[rev-vdW-DF2] CCHCHC(C)C adsorbed on Ir(211): minimum adsorbate–surface C–Ir distance = 1.95 angstrom, largest C-C bond length inside the adsorbate = 1.45 angstrom, maximum C-H bond length within the adsorbate = 1.10 angstrom